First-principles data

1. Mg3ZnO4 (space group Pm-3m): PBEsol bulk modulus 168 GPa